First-principles data

formula  case  theory  remark  result
a-Si₃N₄ with 4.3 NH₂/nm² and 4.3 NH/nm²  MoO2Cl2 adsorbed on a full inhibitor layer of methanesulfonic acid (bound by MeSO3H + NH2* → CH3SO3* + NH3; 3.4 per nm²), slab cell with a surface area of 1.16 nm²  transition-state theory on optB88-vdW//r2SCAN+rVV10  not checked against measurements; one patch of a glass that a learned potential made; the slab has a lower form; with estimated vibrations  Arrhenius activation energy of molecular desorption (400 °C) 0.81 eV; log10 of the rate constant of molecular desorption in s⁻¹ (250 °C) 10.0; log10 of the rate constant of molecular desorption in s⁻¹ (400 °C) 11.7; log10 of the rate constant of molecular desorption in s⁻¹ (550 °C) 12.8
clean Co(0001)  HfCl4 adsorbed on a full inhibitor layer of acetylacetone (enol) (bound by Hacac → C5H7O2* + ½ H2; 2.7 per nm²), less one molecule per cell,, slab cell with a surface area of 1.47 nm²  transition-state theory on r2SCAN+rVV10  not checked against measurements; with estimated vibrations  Arrhenius activation energy of molecular desorption (250 °C) 2.38 eV; log10 of the prefactor of molecular desorption in s⁻¹ (250 °C) 17.5; log10 of the rate constant of molecular desorption in s⁻¹ (150 °C) -10.9; log10 of the rate constant of molecular desorption in s⁻¹ (250 °C) -5.5; log10 of the rate constant of molecular desorption in s⁻¹ (350 °C) -1.8